Computed values

Crystal	Space group	System	Method	Result
Na2CrF4	P21/c	(010) surface, 14.0 Å film	DFT-PBEsol	E_vac − E_VBM 2.64 eV
tetragonal TaRh2Zn(100) slab	I4/mmm	slab thickness = 4.1 Å	HISS+SOC	theoretical band gap 0.00 eV